optB88-vdW gives Ag$_{2}$Si (R-3m) (at the lattice parameters of Li$_{2}$Si) a calculated band gap of 0.0 eV.
PBEsol+DMFT gives OsV (Pm-3m) a calculated band gap of 0.0 eV.
hybrid DFT (HSE06) predicts that Ra2AsPH2 (Pm) has a calculated band gap of 1.6 eV.
DFT-PBEsol gives ordered Mg$_{0.5}$Cd$_{0.5}$Se$_{0.5}$Te$_{0.5}$ (R3m) a calculated band gap of 1.0 eV.